Computed values

rhombohedral CInZr2 (space group R3m) by DFT-LDA => density of states within about 0.2 eV of the Fermi level 0.311 states/eV per atom, mean Fermi velocity 5.270 10⁵ m/s
hexagonal Al3RhSn2Ti3 (space group P-62m) by DFT (PBEsol) => density of states within about 0.2 eV of the Fermi level 1.092 states/eV per atom, shear modulus (Hill average) 38.85 GPa, Young's modulus (Hill average) 104.5 GPa, elastic constant C11 150.3 GPa, elastic constant C12 102.0 GPa, elastic constant C13 87.14 GPa
hexagonal GePdTi (space group P-62m), +2.4% biaxial strain in the (0001) plane by rSCAN => density of states within about 0.2 eV of the Fermi level 0.364 states/eV per atom
NbTiSi (space group I4/mmm), on the lattice of ZrTiSi by optB88-vdW => density of states within about 0.2 eV of the Fermi level 0.761 states/eV per atom